DFT results

According to DFT-LDA, Mg4Ga2AsPN8 in Pm has a mixing energy relative to Mg2GaPN4 and Mg2GaAsN4 in the Pmn21 structure of 4.896 meV per atom.